| Formula | Space group | System | Functional | Remark | Result |
|---|---|---|---|---|---|
| titanium orthosilicate (TiSiO4) | P-421m | - | LAK | - | hole effective mass (harmonic mean over directions) 1.912 m0 |
| PbNb2O6 | R3 | +0.5% biaxial strain in the (0001) plane | GLLB-SC | doubtful | hole effective mass (harmonic mean over directions) 2.757 m0 |
| Ga2AlN3 | P3m1 | -1% uniaxial strain along [11-20] | DFT-PBEsol | - | hole effective mass (harmonic mean over directions) 0.593 m0; strain energy 1.082 meV per atom; uniaxial stress (+ tensile, − compressive) -3.047 GPa |
| BaPbHf2O6 | I4mm | - | DFT-r2SCAN | doubtful | hole effective mass (harmonic mean over directions) 1.147 m0 |
| SnSi3O8 | C2 | - | DFT-PBE | - | hole effective mass (harmonic mean over directions) 3.769 m0 |
| Tl2TeCl6 | Fm-3m | (001) biaxial strain, ε = -0.75% | DFT (LDA) | doubtful | hole effective mass (harmonic mean over directions) 4.692 m0 |
| Mg2CaHgO4 | R3m | at 5 GPa | r²SCAN+D3(BJ) | - | hole effective mass (harmonic mean over directions) 1.545 m0 |
| SnGe3Se4 | - | sheet | DFT-PBE | - | hole effective mass (harmonic mean over directions) 0.212 m0 |